| compound | symmetry | system | theory | remark | result |
|---|---|---|---|---|---|
| MoPd7Pt | Imm2, No. 44 | - | PET-OMat-S (machine-learned potential) | - | min. optical phonon freq. at Γ (imag. as negative) 106.6 1/cm |
| CuZnScSe3 | Cm, No. 8 | - | PBEsol | - | atomic volume 23.1 Å³/atom |
| AsS2 | C2/m, No. 12 | +2% [010] uniaxial strain, lateral dimensions fixed | HSE06+D3 | - | electron effective mass m* 0.55 m_e |
| Cu2ScInO4 | R-3m, No. 166 | - | PBEsol | - | bulk modulus K 142 GPa |
| AuZnAs | P-43m, No. 215 | - | PBEsol | - | atomic volume 19.0 Å³/atom |
| MoWCo4Ni2 | Cmmm, No. 65 | biaxial ε∥ = +1.2%, (010) plane | MACE-MPA-0 (machine-learned potential) | - | energy relative to the unstrained structure 4.394 meV per atom; ⟨σ∥⟩ (tension positive) 4.760 GPa |
| In2PAs | P-3m1, No. 164 | P-3m1 atomic arrangement with 12% mixed pairs | r2SCAN | - | atomic volume 22.2 Å³/atom |
| GaB4As3PSb | P1, No. 1 | - | SevenNet-l3i5+D3(BJ) (machine-learned potential) | - | atomic volume 15.1 Å³/atom |
| Fe3Co2Ni7 | C2 | - | r2SCAN | - | atomic volume 10.9 Å³/atom |
| Si5CSn4 | R3m, No. 160 | 6 GPa | r2SCAN | - | D(E) averaged from about 0.2 eV below to about 0.2 eV above EF 0.063 states/eV per atom |
| NaLi2Rh3Se6 | R-3, No. 148 | - | PBEsol | doubtful | relative permittivity εr (electronic contribution, averaged over directions) 17.80; polarization-averaged long-wavelength refractive index 4.219 |
| TiGaPt10P2 | I4/mmm, No. 139 | - | PET-MAD-S 1.6 (machine-learned potential) | - | bulk modulus K 200 GPa |
| Co4AgRu5 | P4/mmm, No. 123 | - | r2SCAN | doubtful | c44 136.1 GPa; ν (Hill average) 0.270; longitudinal acoustic velocity (polycrystalline average) 4.768 km/s; polycrystalline transverse sound velocity 2.675 km/s; ΘD (elastic) 378.0 K |
| NiTeBr | R3m, No. 160 | with the lattice vectors of RhTeBr | PBEsol+DMFT | - | largest long-lived d-shell local moment in the paramagnetic state 0.243 Bohr magnetons; largest instantaneous d-shell moment m_inst 1.037 Bohr magnetons; mass enhancement m*/m 1.393 |
| La2IrO5 | I4/m, No. 87 | biaxial ε∥ = -0.8%, (100) plane | PBEsol | - | atomic volume 14.2 Å³/atom |
| Pt2Cu3 | I4/mmm, No. 139 | - | r2SCAN | - | c33 202.0 GPa; c44 110.6 GPa; ν (Hill average) 0.362; longitudinal acoustic velocity (polycrystalline average) 4.374 km/s; polycrystalline transverse sound velocity 2.031 km/s; ΘD (elastic) 289.4 K |